Boltzmann equation in r2SCAN+rVV10, with P's mass set to 119 run on BaSn2P2 (#166), temperature: 300, mass of: P, mass: 119.0 (remark: without scattering by electrons) finished: b-direction κph at 300 K from the Peierls–Boltzmann equation at the r²SCAN level, with one element assigned a different atomic mass = 4.31 W/m·K, r²SCAN Boltzmann transport lattice thermal conductivity κ_lat along c at 300 K with an artificial mass for one element = 2.68 W/m·K
Boltzmann equation in r2SCAN, with Bi's mass set to 59 run on BiNiO(AsO4) (#2), temperature: 300, mass of: Bi, mass: 59.0 (remark: without scattering by spins) finished: b-direction κph at 300 K from the Peierls–Boltzmann equation at the r²SCAN level, with one element assigned a different atomic mass = 5.27 W/m·K, r²SCAN Boltzmann transport lattice thermal conductivity κ_lat along c at 300 K with an artificial mass for one element = 5.72 W/m·K
Boltzmann equation in r2SCAN, with Mg's mass set to 58.9 run on MgAlCrO4 (Imma), temperature: 300, mass of: Mg, mass: 58.9 (remark: without scattering by spins) finished: b-direction κph at 300 K from the Peierls–Boltzmann equation at the r²SCAN level, with one element assigned a different atomic mass = 39.65 W/m·K, r²SCAN Boltzmann transport lattice thermal conductivity κ_lat along c at 300 K with an artificial mass for one element = 39.31 W/m·K
Boltzmann equation in r2SCAN, with Sb's mass set to 58.9 run on LiCoSbO4 (Imma), temperature: 300, mass of: Sb, mass: 58.9 (remark: without scattering by spins) finished: b-direction κph at 300 K from the Peierls–Boltzmann equation at the r²SCAN level, with one element assigned a different atomic mass = 14.24 W/m·K, r²SCAN Boltzmann transport lattice thermal conductivity κ_lat along c at 300 K with an artificial mass for one element = 9.70 W/m·K
Boltzmann equation in r2SCAN, with Ac's mass set to 164.9 run on Ac6NpO12 (R-3), temperature: 300, grain: 50, mass of: Ac, mass: 164.9 (remark: without scattering by spins) finished: b-direction κph at 300 K from the Peierls–Boltzmann equation at the r²SCAN level, with one element assigned a different atomic mass = 4.25 W/m·K, r²SCAN Boltzmann transport lattice thermal conductivity κ_lat along c at 300 K with an artificial mass for one element = 4.95 W/m·K, κl,avg (T = 300 K, grain size 50 nm, BTE/r2SCAN, mass of one species altered) = 2.37 W/m·K
Boltzmann equation in r2SCAN+rVV10, with Hg's mass set to 69.7 run on HgGaSbTe (#31), temperature: 300, grain: 20, mass of: Hg, mass: 69.7 (remark: without scattering by electrons) finished: b-direction κph at 300 K from the Peierls–Boltzmann equation at the r²SCAN level, with one element assigned a different atomic mass = 1.27 W/m·K, r²SCAN Boltzmann transport lattice thermal conductivity κ_lat along c at 300 K with an artificial mass for one element = 1.70 W/m·K, κl,avg (T = 300 K, grain size 20 nm, BTE/r2SCAN, mass of one species altered) = 0.86 W/m·K
Boltzmann equation in r2SCAN+rVV10, with Pb's mass set to 15 run on PbCu2CdTe3S (#8), temperature: 300, mass of: Pb, mass: 15.0 (remark: without scattering by electrons) finished: b-direction κph at 300 K from the Peierls–Boltzmann equation at the r²SCAN level, with one element assigned a different atomic mass = 3.65 W/m·K, r²SCAN Boltzmann transport lattice thermal conductivity κ_lat along c at 300 K with an artificial mass for one element = 2.80 W/m·K
Boltzmann equation in r2SCAN, with Ba's mass set to 40.1 run on BaMn2As2 (#164), temperature: 300, mass of: Ba, mass: 40.1 (remark: without scattering by spins) finished: b-direction κph at 300 K from the Peierls–Boltzmann equation at the r²SCAN level, with one element assigned a different atomic mass = 7.80 W/m·K, r²SCAN Boltzmann transport lattice thermal conductivity κ_lat along c at 300 K with an artificial mass for one element = 5.60 W/m·K
Boltzmann equation in r2SCAN, with Pt's mass set to 27 run on PtAlO4 (Cmmm), temperature: 300, mass of: Pt, mass: 27.0 (remark: without scattering by electrons; metallic, and in good metals electrons carry most of the heat; the lattice part leaves out scattering by electrons, so may be too high) finished: b-direction κph at 300 K from the Peierls–Boltzmann equation at the r²SCAN level, with one element assigned a different atomic mass = 36.96 W/m·K, r²SCAN Boltzmann transport lattice thermal conductivity κ_lat along c at 300 K with an artificial mass for one element = 97.61 W/m·K